- Ga4ScAlN6 (space group Cm), C substituting for N (site 2 of 6), 1 in 18: DFT (r2SCAN) substitution energy E_sub 4.29 eV
- SiO2 (space group P1), B substituting for Si (site 1 of 4), 1 in 8: MACE-MPA-0 (machine-learned potential) substitution energy E_sub 3.55 eV